According to WC, LaY5Sb4As2 (space group P1) (remark: doubtful: it includes the strain energy of another functional's geometry) has an energy relative to the composition-weighted average of LaY<sub>5</sub>Sb<sub>6</sub> and LaY<sub>5</sub>As<sub>6</sub> in their C2/m forms of 23.49 meV atom⁻¹.
According to PBEsol, a Re<sub>Mn</sub> center in MnNaRb<sub>2</sub>O<sub>4</sub> (space group P2<sub>1</sub>/m) (1 in 4) (remark: doubtful) has a theoretical largest energy gap near the Fermi level of 1.645 eV.
According to LDA, Ag substituting for Mg in Mg2GeO4 (space group Fd-3m) (1 in 16) has a theoretical largest energy gap near the Fermi level of 1.824 eV and a theoretical ε(lowest unoccupied) − ε(highest occupied) of 0.000 eV. When Mg2GeO4 (spinel, Fd-3m) is measured, the optical gap is 5.1 eV (film, spectroscopic ellipsometry).
At the HSE06 level, Ni<sub>2</sub>BaSi(10-10) (space group R-3m) (11.6 Å film) shows a theoretical band-gap energy of 0.0 eV.
According to HSE06, a Cd<sub>In</sub> center in famatinite-type In<sub>0.25</sub>Ga<sub>0.75</sub>P (1 in 4) has a theoretical largest energy gap near the Fermi level of 2.066 eV and a theoretical ε(lowest unoccupied) − ε(highest occupied) of 0.000 eV.
At the BEEF-vdW level, ZnAuRh<sub>2</sub>Ba<sub>4</sub> (space group P-6m2) shows a D(E) averaged from about 0.4 eV below to about 0.4 eV above E<sub>F</sub> of 0.803 states/eV per atom.
At the HSE06 level, PbN3Cl (space group P21/m) shows a theoretical largest energy gap near the Fermi level of 3.828 eV and a theoretical ε(lowest unoccupied) − ε(highest occupied) of 3.828 eV.
At the HSE06 level, PdPt<sub>4</sub>Ti<sub>5</sub>(1 1 0) (space group P4/mmm) (7.9 Å film) shows a theoretical band-gap energy of 0.0 eV.
At the PBEsol level, InCuMg<sub>2</sub>Ba (space group Fmm2) shows a theoretical band-gap energy of 0.0 eV.
At the r2SCAN level, a Ge<sub>As</sub> center in Pa<sub>3</sub>As<sub>4</sub> (space group I-43d) (1 in 16) shows an energy of substitution of 1.1 eV.
According to OFR2, a neutral Mn vacancy (site 2 of 2) in NbMn2 (space group P63/mmc) (36-atom cell) has a D(E) averaged from about 0.4 eV below to about 0.4 eV above E<sub>F</sub> of 1.371 states/eV per atom.
According to PBEsol, an Ag<sub>Pb</sub> center in Pb<sub>3</sub>Ca<sub>5</sub> (space group P6<sub>3</sub>/mcm) (1 in 12) (remark: doubtful) has an energy of substitution of 0.8 eV.
According to HSE06, Sr substituting for Ba in Ba2NdCu2NbO8 (space group P4/mmm) (1 in 4) has a total spin moment m<sub>s</sub> of the cell of 6 μB and a maximum site-projected spin moment of 2.921 μB.
According to HSE06, a thin (110)-oriented layer of ZnCu<sub>2</sub>Au (about 9 Å thick ({101} on the underlying tetragonal axes), with Cd for the outermost Au) has a D(E) averaged from about 0.2 eV below to about 0.2 eV above E<sub>F</sub> of 0.236 states/eV per atom.
According to mBEEF, Sn substituting for Al (15-fold site) in Ir2Al8Ge (space group C2/m) (6.25% Sn) has a D(E) averaged from about 0.4 eV below to about 0.4 eV above E<sub>F</sub> of 0.220 states/eV per atom.
According to r2SCAN, a neutral Sb interstitial in Al5P3Sb2 (space group Imm2) (50-atom cell) has a largest displacement of a host atom of 1.059 angstrom.